[PBE+D3(BJ)] In2Ga2SSe3 (P3m1), +4.5% biaxial strain in the (0001) plane: lattice constant a = 4.027 Å, lattice constant c = 15.79 Å, density = 4.779 g/cm³, mean distance to the nearest neighbour = 2.581 Å, shortest distance from S to its first shell of neighbours = 2.567 Å, longest distance from S to its first shell of neighbours = 2.567 Å